{"compound": "diamond cubic silicon", "system": "tin–vacancy pair (SnSi–VSi), charge +1, spin 1/2, about C2h symmetry, nucleus: Si with 4 Si at 2.35 to 2.36 Å, 3.89 Å from the atom with the most spin, mean of 4 alike", "method": "HSE06", "remark": "sensitive to the k-mesh; the isotropic part lacks core polarization", "isotropic ²⁹Si hyperfine parameter A_iso [MHz]": -8.46, "²⁹Si anisotropic HFCC A_aniso (A∥ = A_iso + 2A_aniso) [MHz]": -2.96}